Q: What does r2SCAN+D3(BJ) give for Pd incorporated on the Cu sublattice in Pt2CuS4 [P2/m, no. 10] (1 out of 4)?
A: The theoretical gap between filled and empty levels is 0.000 eV.

Q: What does DFT-PBEsol give for Ta3Pt4 [I4/mmm, no. 139]?
A: The energy of formation is -0.67 eV per atom.

Task: estimate the rVV10 result for Ge incorporated on the S sublattice in cinnabar (mercury sulfide) (1 out of 12).
Answer: substitution energy 1.74 eV

Q: What does DFT-HSE06 give for MgCoZn11 [P-1, no. 2]?
A: The density of states within about 0.4 eV of the Fermi level is 0.264 states/eV per atom.

Task: estimate the rVV10 result for ZrTeS4 [C2/m, no. 12].
Answer: energy of formation -0.86 eV per atom

Q: What does TM give for Ta3Mo2Fe [P4/mmm, no. 123]?
A: The net moment is 0.12 μB per atom.

Task: estimate the WC result for vanadium incorporated on the Sc sublattice (site 3 of 3) in monoclinic scandia (1 out of 12) (remark: doubtful: it includes the strain energy of another functional's geometry).
Answer: substitution energy 3.58 eV

Q: What does DFT-r2SCAN give for the InAl2NAs2(11-20) surface [P3m1, no. 156] (5.8-Å-thick slab)?
A: The ionization potential is 5.34 eV.

Q: What does r2SCAN+rVV10 give for a sheet of BiSb3Se4Te2 [Cm] (2 layers) (remark: doubtful)?
A: The electron affinity is 4.71 eV.

Q: What does DFT-r2SCAN give for Eu incorporated on the Ba sublattice in KBa4Bi3O [Fmmm, no. 69] (1 out of 16)?
A: The net spin moment of the cell is 7 μB and the largest spin moment on one atom is 6.537 μB.

Q: What does DFT (LDA) give for the (100) surface of Bi3Sb2Te2 [C2/m] (21.6 Å film)?
A: The density of states within about 0.2 eV of the Fermi level is 0.324 states/eV per atom.

Q: What does DFT-PBEsol give for the Co2Pd2Ni3(110) surface [Imm2, no. 44] (10.4-Å-thick slab)?
A: The density of states within about 0.2 eV of the Fermi level is 1.218 states/eV per atom, the spin polarisation near the Fermi level is -77.78 % and the largest spin moment on one atom is 1.981 μB.